Simulation summary

[MS1] YAgS2 [P-421m], (001) surface, 4.1 Å film: E_vac − E_CBM = 3.2 eV
[r2SCAN+SOC] ZnKSb [P-6m2], (11-20) facet, 4.5 Å thick film: E_vac − E_CBM = 2.2 eV
[r2SCAN+D3(BJ)] Mo2S3Se [Pmc21], sheet, 4 layers (remark: doubtful): E_vac − E_CBM = 5.6 eV
[DFT (PBEsol)] PdNaO6I [P312], (11-20) facet, 5.1 Å thick film: E_vac − E_CBM = 6.9 eV
[DFT-LDA] PbFCl-type BaFI, (100) facet, 13.8 Å thick film: E_vac − E_CBM = 1.7 eV
[DFT (r2SCAN)] HgSb2 [I41/amd], (110) facet, 8.2 Å thick film: E_vac − E_CBM = 3.8 eV
[DFT (r2SCAN)] RuCs4O4 [C2/m], (010) facet, 13.2 Å thick film: E_vac − E_CBM = 2.7 eV
[DFT (PBEsol)] BaLi4As2 [R-3m], (11-20) facet, 11.1 Å thick film: E_vac − E_CBM = 2.9 eV